r²SCAN+rVV10 run on Bi2GeS4 (space group R-3m) finished: bulk modulus B_0 = 40 GPa